{"compound": "hexagonal CaLaNi4Ge2(11-20)", "space_group": "No. 187", "system": "t_film = 4.1 Å", "method": "r²SCAN", "average DOS within approximately ±0.2 eV of the Fermi level [states/eV per atom]": 0.836}
{"compound": "rhombohedral SrAuAg2", "space_group": "No. 160", "method": "HSE", "average DOS within approximately ±0.2 eV of the Fermi level [states/eV per atom]": 0.276, "average band velocity magnitude at EF [10⁵ m/s]": 9.358}
{"compound": "Co2NiSi3", "system": "(11-20) thin film, ~8 Å thick ({110} of the parent cubic lattice), outermost Co replaced by Mn", "method": "r²SCAN", "average DOS within approximately ±0.2 eV of the Fermi level [states/eV per atom]": 0.606}
{"compound": "Si5C3", "space_group": "P3m1", "method": "GGA-PBEsol", "average DOS within approximately ±0.2 eV of the Fermi level [states/eV per atom]": 0.217}